Simulation summary

BaO2 [Immm], Va_O× defect, -1.6% biaxial strain in the (100) plane, 24-atom supercell by DFT (PBEsol) → average outward displacement of the defect's nearest neighbors -0.494 angstrom, maximum host-atom displacement 0.494 angstrom